DFT results

crystal, symmetry, case, functional, cell parameter a [Å], cell length b [Å], unit cell dimension c [Å], D_calc [g/cm3], average distance from each atom to its closest neighbor [Å], shortest W–X distance (X in the first shell) [Å]
Nb1 Ni4 Ru2 Si10 W1, C2, at 3 GPa, r2SCAN meta-GGA, 5.540, 16.51, 5.538, 6.522, 2.360, 2.434